a mean-field microkinetic model on RPBE//rev-vdW-DF2 (worse than guessing on published processes) predicts that two-step (AB) thermal ALD of Ru on single-crystal Ru(0001), A = RuCl4, B = HCOOH (doses: 10 Pa for 2 s then 100 Pa for 10 s, with 5 s purges) (remark: this model missed its lab check) has an onset temperature of the ALD window in a scan from 50 to 400 °C of 300 °C and a T_max of the ALD window (temperature scan from 50 to 400 °C) of 400 °C. a mean-field microkinetic model on r2SCAN+rVV10//rev-vdW-DF2 (worse than guessing on published processes) predicts that Rh growth on Rh(211) by thermal ALD with alternating pulses of Rh(Cp)(COD) and H2 (doses: 10 Pa for 2 s then 100 Pa for 10 s, with 5 s purges, cod: 1,5-cyclooctadiene) (remark: this model missed its lab check; every site acts as a step edge in the model; the precursor already loosens a ligand as it lands; the model has no sink for the precursor's carbon, so any that stays limits growth; the slab's lower magnetic state isn't used) has an onset temperature of the ALD window in a scan from 50 to 400 °C of 325 °C.